Simulation summary

Calculations on a neutral Br vacancy (next to 1 Ca and 2 Pb) in a sheet of CaPb2Br6 (27-atom cell) with HISS (remark: doubtful) yield an EA of 4.3 eV.
With r2SCAN, we obtain for an atomically thin sheet of Hf₂PtSe₃Te₃ an EA of 4.5 eV.
With HISS+SOC, we obtain for the (100) surface plane of SrMg₂O₃ in Immm (thickness t = 6.7 Å) an EA of 1.7 eV.
Calculations on the (001) surface plane of GeSiO₄ in P4̄2₁m (thickness t = 11.2 Å) with r2SCAN yield an EA of 5.1 eV.
Calculations on the (112̄0) surface plane of CsRbY₂Se₄ in P6̄m2 (thickness t = 10.4 Å) with PBEsol yield an EA of 2.4 eV.
Calculations on the (110) surface of In2SnS in I-42d (8.8 Å film) with HSE03+SOC yield an EA of 3.7 eV.
Calculations on the (100) surface plane of NaAlSe₂ in I4/mcm (thickness t = 11.3 Å) with HISS yield an EA of 3.3 eV.
With vdW-DF-cx, we obtain for the (100) surface plane of Zn₂NBr in Pna2₁ (thickness t = 6.2 Å) an EA of 3.4 eV.
Calculations on the (112̄0) surface plane of KZnSb in P6̄m2 (thickness t = 9.0 Å) with HSE06 yield an EA of 2.5 eV.
Calculations on a sheet of InSb5Se4Te5 in Cm (2 layers) with TASK (remark: doubtful) yield an EA of 4.0 eV.
Calculations on the (110) surface plane of RbKCl₂ in Fm3̄m (thickness t = 8.1 Å) with OFR2 yield an EA of 1.0 eV.
Calculations on an atomically thin sheet of As (arsenic) in P3̄m1 (1L) with HSE06+D3(BJ) yield an EA of 3.6 eV.
With AM05, we obtain for the (010) surface plane of SnGeSeTe in R3m (thickness t = 8.3 Å) an EA of 3.9 eV.
Calculations on a sheet of NaTaBr6 in C2/m (2 layers) with SG4 yield an EA of 4.8 eV.
Calculations on the (001) surface plane of HgP₂ in P4₃2₁2 (thickness t = 9.8 Å) with HSEsol yield an EA of 3.3 eV.
Calculations on the (010) surface plane of Cu₂HgIn₂S₅ in Cm (thickness t = 7.9 Å) with r2SCAN+rVV10 yield an EA of 4.4 eV.